Calculated properties

| Formula | Space group | Case | Method | Remark | Result |
|---|---|---|---|---|---|
| Rb2MnS2 | Ibam | - | optB86b-vdW+U | not the ground state | maximum site-projected spin moment 4.499 Bohr magnetons |
| trigonal barium silicide (11-20) | P-3m1 | 8.2 Å film | PBE | - | work function Φ 3.10 eV |
| ordered InSb0.75As0.25 | P-43m | Pb replacing In, 1 in 16 | PBE+rVV10L | - | theoretical E_gap (HOMO-LUMO) 0.000 eV |
| AuIn4 (110) | Ccce | 8.6 Å film | MACE-MPA-0 (machine-learned potential) | - | E_surf 0.47 J m⁻² |